the reaction WO2Cl2* → WOCl2* + O* on Si-terminated tetragonal WSi2(112) precovered with 4.8 CH3 per nm², 1.24 nm² cell by rev-vdW-DF2 (remark: the saddle has no imaginary mode on a rigid slab; the surface itself rearranges; the layer rearranges into a higher form than its reference, and a lower one may exist) -> tungsten-oxygen distance in the activated complex (bond being broken) 2.54 angstrom, Bader charge on the adsorbate in the transition state (net) -2.48 e, ZPVE correction to the forward barrier height 0.00 eV